DFT results

transition-state theory on r2SCAN+rVV10 (no better than guessing on published processes) run on clean tungsten (110) versus OH-terminated amorphous HfO₂ (6.7 OH/nm²), initial uptake of tetrakis(dimethylamido)hafnium after the inhibitor iodoethane (100 Pa; a full layer wherever it stays), precursor supplied at 10 Pa (remark: this method missed its lab check on sticking probabilities; first steps on ideal surfaces, not a film's selectivity; one patch of a glass that a learned potential made; the limits are for a further step that takes 1 s or no time; this approach missed its lab check on selectivity; uptake on HfO2 may be too high; uptake on W(110) may be too high) finished: lower limit of log10 of the uptake rate on W(110) over that on HfO2 (150 °C) = -15.5, lower limit of log10 of the uptake rate on W(110) over that on HfO2 (250 °C) = -14.6, lower limit of log10 of the uptake rate on W(110) over that on HfO2 (350 °C) = -13.9, upper limit of log10 of the uptake rate on W(110) over that on HfO2 (150 °C) = -11.4, upper limit of log10 of the uptake rate on W(110) over that on HfO2 (250 °C) = -11.3, upper limit of log10 of the uptake rate on W(110) over that on HfO2 (350 °C) = -11.2